Calculated properties

AlBSe4Zn [I-4]
functional: r2SCAN
directional harmonic mean hole mass ⟨1/m_h*⟩⁻¹: 1.000 m_0

Mg6SeSTe4 [C2/m]
functional: r2SCAN+rVV10
directional harmonic mean hole mass ⟨1/m_h*⟩⁻¹: 0.372 m_0